Simulation summary

| crystal | system | theory | remark | result |
|---|---|---|---|---|
| amorphous SiO2 with 4.1 OH per nm² | dicarbonyl(cyclopentadienyl)(ethyl)ruthenium adsorbed on a full inhibitor layer of acetic acid (bound by AcOH + OH* → C2H3O2* + H2O; 3.4 per nm²), less one molecule per cell,, 1.45 nm² cell | transition-state theory on HSE06-D3(BJ)//r²SCAN+rVV10 | not checked against measurements; one patch of a glass that a learned potential made; the slab has a lower form; with estimated vibrations | Arrhenius desorption activation energy of the intact molecule at 250 °C 0.62 eV; log10 of the molecular desorption rate constant in s⁻¹ at 150 °C 10.5; log10 of the molecular desorption rate constant in s⁻¹ at 250 °C 11.9; log10 of the molecular desorption rate constant in s⁻¹ at 350 °C 12.9 |
| bare TiN(100) | bis(N,N'-diisopropylacetamidinato)manganese adsorbed, 1.78 nm² cell | transition-state theory on optB88-vdW//r²SCAN+rVV10 | not checked against measurements | Arrhenius desorption activation energy of the intact molecule at 250 °C 2.47 eV; log10 of the molecular desorption rate constant in s⁻¹ at 150 °C -5.8; log10 of the molecular desorption rate constant in s⁻¹ at 250 °C -0.2; log10 of the molecular desorption rate constant in s⁻¹ at 350 °C 3.6; log10 of the molecular desorption rate constant in s⁻¹ at 450 °C 6.3 |
| a-HfO<sub>2</sub> with an OH site density of 6.7 sites/nm² | tris(acetylacetonato)ruthenium adsorbed, A = 2.39 nm² per cell | transition-state theory on rev-vdW-DF2//r²SCAN+rVV10 | not checked against measurements; one patch of a glass that a learned potential made | Arrhenius desorption activation energy of the intact molecule at 250 °C 1.09 eV; log10 of the molecular desorption rate constant in s⁻¹ at 150 °C 7.9; log10 of the molecular desorption rate constant in s⁻¹ at 250 °C 10.4; log10 of the molecular desorption rate constant in s⁻¹ at 350 °C 12.1 |
| bare W(110) | tris(cyclopentadienyl)lanthanum adsorbed on a full inhibitor layer of (dimethylamino)trimethylsilane (bound by SiMe3(NMe2) → SiC5H14N* + ½ H2; 2.0 per nm²), less one molecule per cell,, 1.48 nm² cell | transition-state theory on optB88-vdW//r²SCAN+rVV10 | not checked against measurements; with estimated vibrations | Arrhenius desorption activation energy of the intact molecule at 250 °C 2.39 eV; log10 of the molecular desorption rate constant in s⁻¹ at 150 °C -8.9; log10 of the molecular desorption rate constant in s⁻¹ at 250 °C -3.4; log10 of the molecular desorption rate constant in s⁻¹ at 350 °C 0.3 |
| bare Ru(10-10) | HfCl4 adsorbed on a full inhibitor layer of aniline (bound by aniline → C6H6N* + ½ H2; 3.3 per nm²), less one molecule per cell,, 0.92 nm² cell | transition-state theory on rev-vdW-DF2//r²SCAN+rVV10 | not checked against measurements; its electronic state is in doubt; r2SCAN+rVV10's magnetism here may be an artefact; with estimated vibrations | Arrhenius desorption activation energy of the intact molecule at 250 °C 1.37 eV; log10 of the molecular desorption rate constant in s⁻¹ at 150 °C 1.5; log10 of the molecular desorption rate constant in s⁻¹ at 250 °C 4.7; log10 of the molecular desorption rate constant in s⁻¹ at 350 °C 6.8 |